Calculated properties

tetragonal (P42/nmc) Hf0.5Zr0.5O2 with Sc on 12.5% of the cation sites and Mo on 6.25% of the cation sites, stress-free, one quasi-random Hf13Zr13Sc4Mo2O64 cell by r2SCAN+rVV10 -> effective coordination of Mo atoms 4.2, average bond length lav of Mo 1.815 Å, effective coordination of O atoms 3.2, average bond length lav of O 2.106 Å